At the MACE-MPA-0+D3(BJ) (machine-learned potential) level, Sb$_2$Se$_2$Te (space group R$\bar{3}$m, #166) (remark: without LO-TO splitting) shows a highest phonon wavenumber at q = 0 (without LO–TO splitting) of 199 1/cm.
At the DFT (PBEsol) level, La$_4$Zn$_3$Ga (space group R$\bar{3}$m, #166) shows a N(E) within ~0.2 eV of E$_F$ of 1.013 states/eV per atom, a G$_{Hill}$ of 27.08 GPa, an isotropic Young's modulus in the Voigt–Reuss–Hill (VRH) scheme of 69.59 GPa, an elastic constant C$_{11}$ of 98.50 GPa, an elastic constant C$_{12}$ of 35.60 GPa and an elastic constant C$_{13}$ of 27.90 GPa.